DFT results

- InGaZnO4 (R3m) with Ta on 11.1% of the Ga sites (1.4×10²¹ cm⁻³), crystal with Ga and Zn in separate layers, periodic array of neutral dopants, at the undoped r2SCAN lattice, site symmetry m, no spin-orbit coupling: TASK on r2SCAN geometries (remark: not checked against measurements; another form is close in energy, and other methods may prefer it) mean position of the second-lowest Ta d resonance in the conduction band with respect to the valence band top 4.56 eV, lower edge of the second-lowest Ta d resonance in the conduction band relative to the valence band maximum 4.51 eV, upper band edge of the 2nd-lowest Ta d level in the CB above the VB edge 4.74 eV, filling of the second-lowest Ta d level in the conduction band 0.0 %, localisation on Ta of the next-to-lowest Ta d level in the conduction band 70 %